DFT results

Formula; Symmetry; Case; Theory; Result
AlGaCu₂Pd₂Zr₂; #115; -; DFT-r2SCAN; "a-axis lattice constant 4.450 angstrom; lattice parameter c 6.369 angstrom; volumetric mass density 8.152 g/cm3; average nearest-neighbour interatomic distance 2.728 angstrom; mean nearest-neighbour (NN) distance of aluminum for a coordination number of 8 2.722 angstrom"
LiSeAsS; #8; Ge replacing As, 1 out of 8; DFT-PBEsol; "a-axis lattice constant 5.281 angstrom; cell length b 5.263 angstrom; lattice parameter c 5.602 angstrom; volume change per atom -0.744 %"
ScSrSb; #129; Hf replacing Sc, 1 out of 8; DFT-PBEsol; "a-axis lattice constant 4.507 angstrom; lattice parameter c 8.565 angstrom; mean dopant–neighbour distance over the 8 closest atoms 3.065 angstrom; volume change per atom -0.447 %"
Ba3Ca; C2/m; Sr substituting for Ca, 1 in 8; DFT-r2SCAN; "a-axis lattice constant 8.794 angstrom; cell length b 8.800 angstrom; lattice parameter c 13.34 angstrom; mean dopant–neighbour distance over the 12 closest atoms 4.473 angstrom; volume change per atom 0.788 %"